Calculated properties

Within LAK ΔSCF on r²SCAN geometries, an O atom (of a hydroxyl; neighbours Ga at 1.92 Å (which has 4 O), Zn at 2.05 Å (3 O), Zn at 2.28 Å (5 O); H at 1.008 Å; 1.01 Å from the defect) at interstitial H (charge -1; as a hydroxyl; nearest metals Ga at 2.3 Å, Zn at 2.4 Å, Ga at 2.5 Å, Ga at 2.5 Å and Zn at 2.7 Å) in amorphous Ga-Zn oxide (Ga:Zn = 2:1) (remark: a learned potential made the glass; metals trap two of the electrons; includes a lasting rearrangement of the glass; without the cell's charged background, about 0.2 eV higher per unit of positive charge) is found to have an O 1s core-level binding energy shift relative to the O average in the defect-free film of 0.94 eV.
The sulfur–yttrium complex (SO–YHf) in monoclinic HfO₂ (P2₁/c) (charge +1, on the O site with 3 Hf at 2.04 to 2.14 Å, atom: O with 1 S at 1.71 Å, 2 Hf at 2.12 to 2.52 Å and 1 Y at 2.23 Å, 1.7 Å from the defect) was studied in r²SCAN ΔSCF (remark: such values missed their lab check), where its O 1s BE shift referenced to the same crystallographic site in the pristine host equals 2.07 eV, its O 1s XPS chemical shift vs. the mean of all oxygen sites in the defect-free crystal equals 1.83 eV, its initial-state contribution to the O 1s core-level shift relative to the same site in the perfect crystal equals 2.21 eV and its core-hole screening component of the oxygen 1s XPS chemical shift vs. the same crystallographic site in the defect-free crystal equals -0.14 eV.
An O atom (bonded to 4 Hf at 2.11 to 2.69 Å; 2.5 Å from the defect's centre; 2.7 Å into the amorphous HfO2 from the interface) at interstitial O (charge 0; 1.8 Å into the amorphous HfO2 from the interface) in a stack of non-crystalline HfO₂ layer over a non-crystalline SiO₂ underlayer was studied in HSE06 ΔSCF (remark: atoms' shifts narrowly missed their lab check; one small model of the interface; includes a wider rearrangement of the stack; atoms move off their sites), where its ΔEB(O 1s) relative to the same atom in the defect-free system equals 0.26 eV.
An O atom (neighbours Zn at 1.95 Å (which has 4 O), In at 2.16 Å (5 O), In at 2.17 Å (6 O), In at 2.47 Å (5 O)) in amorphous InZnO_x (In/Zn = 5/1) (undefected host, quenched structure no. 5) was studied in r²SCAN ΔSCF (remark: not checked against measurements; a learned potential made the glass), where its O 1s core-level binding energy shift relative to the O average in the defect-free film equals 0.31 eV.
An O atom (of a hydroxyl; neighbours Ga at 2.00 Å (which has 5 O), Ga at 2.14 Å (6 O), In at 2.32 Å (5 O); H at 0.987 Å; 0.99 Å from the defect) at interstitial H (charge -1; as a hydroxyl; nearest metals Ga at 2.5 Å, Ga at 2.5 Å, Ga at 2.5 Å, Ga at 2.6 Å and In at 2.8 Å) in amorphous InGaO_x (In/Ga = 1/2) was studied in HSE06 ΔSCF on r²SCAN geometries (remark: a learned potential made the glass; metals trap two of the electrons, and in HSE06 such forms are almost never as stable as charge +1; includes a lasting rearrangement of the glass; without the cell's charged background, about 0.2 eV higher per unit of positive charge), where its O 1s core-level binding energy shift relative to the O average in the defect-free film equals 0.59 eV.
Cu on Zr's site in monoclinic ZrO2 (P21/c) (charge -1, atom: O with 3 Zr at 2.04 to 2.18 Å, 3.1 Å from the defect) was studied in HSE06 ΔSCF on r²SCAN geometries (remark: such values missed their lab check; the ground state's spin is unsure), where its O 1s BE shift referenced to the same crystallographic site in the pristine host equals -0.97 eV and its O 1s XPS chemical shift vs. the mean of all oxygen sites in the defect-free crystal equals -0.72 eV.
An O atom (in a molecule with no bond to the surface; bonded to C and Si; one of 4 alike) of intact adsorbed Si(OEt)4 on α-cristobalite SiO2(101) with 2.4 OSiMe3 and 2.4 OH per nm² (coverage 0.61 per nm²) was studied in PBEsol ΔSCF on r²SCAN+rVV10 geometries (remark: not checked against measurements; one of several forms of this termination), where its O 1s binding energy shift vs. O bound to C and Si in gaseous Si(OEt)4 equals -0.36 eV.